Calculated properties

Within binary-encounter-Bethe (BEB) theory on G0W0 levels//ωB97X-D3(BJ), gaseous SiMe2(NiPr2) (name: (diisopropylamido)dimethylsilicon) (remark: not checked against measurements) is found to have a total electron-impact ionization cross section at 8 eV of 0.295 Å², a total electron-impact ionization cross section at 10 eV of 0.874 Å², a total electron-impact ionization cross section at 12 eV of 1.74 Å², a total electron-impact ionization cross section at 15 eV of 4.71 Å², a total electron-impact ionization cross section at 20 eV of 11.8 Å² and a total electron-impact ionization cross section at 30 eV of 21.7 Å². Within HSE06 on r2SCAN+rVV10 geometries, α-PbO2-type TiO2 with 1 Er and 1 Ta both substituting for Ti per 16 formula units (most stable of the configurations tested, unstressed) (remark: the same calculation in r2SCAN+rVV10 missed its lab check; the rutile cell can't hold a distortion that may lower it; the frozen 4f shell biases this method; these methods wrongly put other TiO2 phases below rutile; the α-PbO2-type cell's phonons weren't tested) is found to have an energy relative to the rutile phase of -30.9 meV per formula unit. Ta in an interstitial position (Ta_i) in corundum (alumina) (spin-polarized, total moment 1 μB at charge state 0 and 2 μB at charge state -1, not the lowest-energy structure but a metastable one at charge state 0) was studied in HISS (remark: one charge is never the lowest (negative U); the spin is unsure; such values missed their lab check), where its relaxation energy (charge 0, from the geometry of charge -1) equals 2.24 eV. Sc,W-codoped polar orthorhombic HfO2 (Pca2₁) with 12.5% Sc and 6.25% W on the cation sites (σ = 0, one Hf26Sc4W2O64 SQS supercell, coherent polarization reversal with polar/spacer layer exchange) was studied in PBEsol (remark: not checked against measurements), where its energy of the reversed state relative to the start, with the dopants left in place equals -0.1 meV per formula unit and its spontaneous polarization (half the charge switched along c) equals 50.3 μC/cm². Within r²SCAN, a Zn atom (bonded to 4 O; 3.60 Å from the defect) at interstitial H (charge +1; as a hydroxyl; nearest metals Zn at 2.3 Å, Zn at 2.3 Å, Zn at 2.6 Å, Zn at 2.9 Å and In at 3.0 Å) in indium zinc oxide (amorphous, 1 In per 1 Zn) (remark: such values missed their lab check; a learned potential made the glass) is found to have a quadrupole coupling C_Q of ⁶⁷Zn of 26.5 MHz and a field-gradient asymmetry η of 0.74. the aqueous cleavage of the Si-H bond of SiH(GeH3)2-H (a cluster model of SiGe) by OH⁻ with N(CH3)4⁺ (3 further explicit waters, etchant at 1 mol/L, its parts already together, associative path) was studied in PBE0-D3(BJ)/SMD//B3LYP-D4 (remark: this method missed its lab check; in ωB97M-V/SMD it lies below a neighboring minimum, so is no barrier from that side), where its Gibbs energy of the third transition state relative to the separated reactants (H transfer, 25 °C) equals 44.8 kJ/mol. the reaction CHCHCCHC* → CHCHCCH* + C* on Al-terminated NiAl(100) was studied in harmonic transition-state theory on rev-vdW-DF2 (remark: this method missed its lab check on barriers), where its log10 of the forward rate constant in s⁻¹ (200 °C) equals 0.5, its log10 of the forward rate constant in s⁻¹ (300 °C) equals 2.6, its log10 of the forward rate constant in s⁻¹ (400 °C) equals 4.1 and its log10 of the backward rate constant in s⁻¹ (300 °C, per site at unit coverages) equals -1.8. Within one-shot HSE06 on r2SCAN+rVV10 orbitals and geometries, a free-standing (112) film of 8 cation layers cut from tetragonal (P42/nmc) ZrO2 (indexed on a 3.6 × 3.6 × 5.2 Å cell, with 4 H2O taken up on each face per 37 Å² cell) (remark: not checked against measurements; the bare film is only metastable; it may have no barrier to the lower form; sensitive to the arrangement of H; only metastable) is found to have a change in ionisation energy from the bare film (from the bulk band edge, mean of both faces) of -0.74 eV.